First-principles data

Task: estimate the ωB97X-D3(BJ) result for gaseous HfCpH3 (name: (cyclopentadienyl)trihydridohafnium).
Answer: maximum H-Hf-H angle 110 °